Computed values

GGA-PBEsol gives Al₆P₂AsSb₃ in P3m1, #156 (-1.5% biaxial strain in the (11-20) plane) a wavenumber of the lowest-lying optical phonon at the Brillouin zone centre (negative if imaginary) of 32.48 cm⁻¹. vdW-DF predicts that LiMoCl₆ in R3̄, #148 has a ΔEf of -1.49 eV atom⁻¹.